DFT results

| Compound | Space group | System | Functional | Computed band gap [eV] |
|---|---|---|---|---|
| cubic HgSrBaGe | F-43m | - | HSE12 | 0.26 |
| rhombohedral NaSr2O2I | R-3m | - | evGW@r²SCAN | 3.84 |
| NbRh2Cu3Al2 | P3m1 | - | DFT-r2SCAN | 0.00 |
| rhombohedral HgCoF2 | R-3m | two-up, two-down spin sequence | DFT (LDA) | 0.00 |
| orthorhombic Cu3Co4Fe | Pmmm | under biaxial strain of +2% in the (100) plane | PBEsol+DMFT | 0.00 |
| P2O2Se | I4/mmm | - | DFT-PBEsol | 0.00 |
| trigonal Pt2Zr3S7Se3 | P3m1 | - | HSE06+D3 | 0.52 |
| tetragonal Zr3Sr4O10 | I4/mmm | +3% strain along the [100] axis, no transverse cell relaxation | DFT (LDA) | 2.99 |
| rhombohedral Ag6Au | R-3m | - | DFT-r2SCAN | 0.00 |
| tetragonal lanthanum tantalate (LaTaO4) | I4_1/amd | - | DFT-HSE06 | 6.10 |
| Mo3Zn | Pm-3n | - | DFT-PBEsol | 0.00 |
| rhombohedral AgMg2O6Cl | R3 | - | DFT-PBEsol | 0.00 |
| BiCrS4 | - | 2D sheet | rev-vdW-DF2 | 0.00 |
| orthorhombic ZnY2N | Cmcm | - | DFT-PBEsol | 0.00 |
| PbSbSe2I | C2/m | at 1.5 GPa | DFT-HSE06 | 1.30 |
| monoclinic HfCrNaTe4 | Cm | (010)-layered antiferromagnetic order | r²SCAN+rVV10 | 0.33 |